DFT results

amorphous Si₀.₆₆Al₀.₃₄O₀.₄₈N₀.₉ by r2SCAN+rVV10 (remark: a learned potential made the glass) => optical relative permittivity ε_opt 3.62, static dielectric constant 8.52
amorphous Ti91Ge9 oxide by r2SCAN+rVV10 (remark: a learned potential made the glass) => mass density ρ_m 3.973 g/cm^3, Young's modulus E 119.069 GPa, average cation CN 5.551, average distance between bonded atoms 1.926 angstrom, energy of formation from the elements -3.141 eV/atom
Co₇₅P₁₃Fe₁₂ glass by DFT (r2SCAN) (remark: a learned potential made the glass; some cells are partly ordered) => dens. 8.23 g/cm^3
melt-quenched amorphous SiZrO$_{x}$N$_{y}$ (Si:Zr = 94:6, O:N = 9:91) by r2SCAN with HSE06's shift (remark: a learned potential made the glass) => computed Tauc gap 3.748 eV, refractive index (633 nm) 2.080
amorphous HfO₂-La₂O₃-Al₂O₃ (15.1 mol% La₂O₃ and 10.7 mol% Al₂O₃, balance HfO₂) by r2SCAN+rVV10 (remark: a learned potential made the glass) => dens. 7.69 g/cm^3
amorphous Hf₀.₃₃₃₃O₀.₆₆₆₇, Ti_Hf center, mean of the sampled sites, ε_F = ε_VBM, elemental reference states ω-Ti and hcp Hf by DFT (r2SCAN) (remark: the same calculation in HSE06 failed its lab check; a learned potential made the glass) => defect formation energy (q = +1) 1.48 eV, defect formation energy (q = 0) 1.54 eV, defect formation energy (q = -1) 4.88 eV, defect formation energy (q = -2) 9.18 eV
Zr₇₂Ni₂₂Mo₆ glass by DFT (r2SCAN) (remark: a learned potential made the glass; this method failed its lab check) => total thermal conductivity (T = 100 K) 2.10 W/(m K), total thermal conductivity (T = 150 K) 2.96 W/(m K), total thermal conductivity (T = 200 K) 3.80 W/(m K), total thermal conductivity (T = 250 K) 4.62 W/(m K), total thermal conductivity (T = 400 K) 7.09 W/(m K), total thermal conductivity (T = 500 K) 8.75 W/(m K)
amorphous Nb₂O₅-doped TeO₂ (5.8 mol% Nb₂O₅) by r2SCAN+rVV10 (remark: a learned potential made the glass) => site-averaged Nb Born charge 6.55 e, site-averaged O Born charge -2.29 e, site-averaged Te Born charge 4.47 e